DFT results

Q: What does r2SCAN+rVV10 give for a regular Si-O bond near the interface of orthorhombic Hf0.5Zr0.5O2(100) on amorphous SiO2 (0.6 Å into the amorphous SiO2 from interface 1, total charge 0, reaction: among the atoms of Si-O + H2O, a step that breaks Hf-O, Hf-O and O-H and forms Hf-O and O-H) (remark: one path at one site in one model; not checked against measurements)?
A: The initial-state energy relative to the isolated neutral site and gas-phase H2O is -1.26 eV and the final-state energy on the reaction path, measured from the unreacted neutral site and isolated H2O is 0.23 eV.

Task: estimate the ωB97M-V/C-PCM//B3LYP-D4 result for the aqueous cleavage of the Si-O bond of Si(OH)3-OSiH3 (a cluster model of SiO2) by water (helped by acetic acid) (3 further explicit waters, etchant at 1 mol/L, associative path) (remark: this method missed its lab check).
Answer: ΔG(TS4) vs. separated reactants (Si–O cleavage, 25 °C) 73.8 kJ/mol and ΔGPC relative to isolated reactants (T = 25 °C) 31.4 kJ/mol

Task: estimate the transition-state theory on r2SCAN+rVV10 result for (cyclopentadienyl)tris(dimethylamido)hafnium adsorbed on a full inhibitor layer of benzenethiol (bound by PhSH → C6H5S* + ½ H2; 5.4 per nm²) on bare Cu(111) (1.48 nm² cell, gas at 10 Pa) (remark: not checked against measurements; with estimated vibrations).
Answer: log10 of the equilibrium fractional coverage by the intact molecule at 250 °C, ignoring reactions -9.8

Task: estimate the transition-state theory on rev-vdW-DF2//r2SCAN+rVV10 result for the reaction O-[C6H11]* + HfCl4 → O-HfCl3* + [C6H11]Cl at a full inhibitor layer of 3-hexyne (bound by hexyne + H* → C6H11*; 2.7 per nm²), less one molecule per cell, on a-MoO3 with 4.1 OH/nm² (Mo native oxide model) (1.46 nm² cell, gas at 10 Pa) (remark: not checked against measurements; a structure isn't fully relaxed; from a constrained structure, not a true saddle; one patch of a glass that a learned potential made; with estimated vibrations).
Answer: log10(k/s⁻¹) from the adsorbed state at 250 °C -5.9